## a bilayer of boron phosphide on WSSe (S-W-Se from the bottom) in AbA Bc stacking, sites lettered from the bottom, anions in capitals, strained to a common lattice
DFT (LDA) results
remark: not checked against measurements
d_int (distance between the layers' facing atomic planes): 3.254 angstrom
potential step (top vacuum minus bottom vacuum): 757.8 mV
interlayer shear mode frequency in the rigid-layer approximation: 32.4 1/cm
LB mode frequency (rigid-layer approximation): 57.5 1/cm

## bilayer of MoSiGeN4 (N-Ge-N-Mo-N-Si-N from the bottom) on MoSi2N4 in AbBcBbA BcCaCcB stacking, stacking order: bottom → top, anions: uppercase, in-plane lattices: strained to match
optB86b-vdW results
remark: not checked against measurements
d_int (distance between the layers' facing atomic planes): 2.910 angstrom
potential step (top vacuum minus bottom vacuum): 696.6 mV
interlayer shear mode frequency in the rigid-layer approximation: 18.2 1/cm
LB mode frequency (rigid-layer approximation): 31.4 1/cm

## bilayer of α-In2Se3-type Al2Se3 (fourfold side down) on α-In2Se3-type Al2Se3 (fourfold side up) in AcBbA BaAcB stacking, bottom-up stacking notation, uppercase anions
rev-vdW-DF2 results
remark: not checked against measurements; sensitive to the choice of valence shells
d_int (distance between the layers' facing atomic planes): 3.315 angstrom

## bilayer of GaSe-type GaInS2 (S-Ga-In-S from the bottom) in AbbA BaaB stacking, bottom-up stacking notation, uppercase anions
optB86b-vdW results
remark: not checked against measurements
d_int (distance between the layers' facing atomic planes): 3.061 angstrom
potential step (top vacuum minus bottom vacuum): -676.5 mV
interlayer shear mode frequency in the rigid-layer approximation: 14.6 1/cm
LB mode frequency (rigid-layer approximation): 29.4 1/cm